Simulation summary

At the transition-state theory on optB88-vdW//r²SCAN+rVV10 (no better than guessing on published processes) level, the initial uptake of HfCl4 after the inhibitor trimethylamine (100 Pa; a full layer wherever it stays) on bare W(110) versus amorphous Si3N4 with 4.3 NH2 and 4.3 NH per nm² (precursor at 10 Pa) (remark: r2SCAN+rVV10 missed its lab check on sticking probabilities; first steps on ideal surfaces, not a film's selectivity; one patch of a glass that a learned potential made; the limits are for a further step that takes 1 s or no time; the slab has a lower form; this approach missed its lab check on selectivity; uptake on Si3N4 may be too high; uptake on W(110) is rough) shows a lower bound on log10(r_uptake on W(110) / r_uptake on Si3N4) at 150 °C of -7.9, a lower bound on log10(r_uptake on W(110) / r_uptake on Si3N4) at 250 °C of -9.8, a lower bound on log10(r_uptake on W(110) / r_uptake on Si3N4) at 350 °C of -11.1, an orders of magnitude by which uptake on W(110) is faster than on Si3N4 at 150 °C, upper limit of -2.2, an orders of magnitude by which uptake on W(110) is faster than on Si3N4 at 250 °C, upper limit of -2.6 and an orders of magnitude by which uptake on W(110) is faster than on Si3N4 at 350 °C, upper limit of -2.9.